the reaction Al(hfac)(CH3)* → Al(CH3)* + hfac* on Ru(0001), hfac: hexafluoroacetylacetonate; harmonic transition-state theory on r2SCAN+rVV10//rev-vdW-DF2 (remark: the same calculation in rev-vdW-DF2 missed its lab check on barriers); log10 k$_{fwd}$ (s⁻¹) at 200 °C -0.2; log10 k$_{fwd}$ (s⁻¹) at 300 °C 2.2; log10 k$_{fwd}$ (s⁻¹) at 400 °C 3.9; log10 of the site-normalized backward rate constant in s⁻¹ at unit coverages, 300 °C 10.4
MoI$_{2}$(ads) → MoI(ads) + I(ads) on the Mo(111) surface; harmonic transition-state theory on rev-vdW-DF2 (remark: this method missed its lab check on barriers); log10 k$_{fwd}$ (s⁻¹) at 200 °C 8.6; log10 k$_{fwd}$ (s⁻¹) at 300 °C 9.2; log10 k$_{fwd}$ (s⁻¹) at 400 °C 9.7; log10 of the site-normalized backward rate constant in s⁻¹ at unit coverages, 300 °C 9.0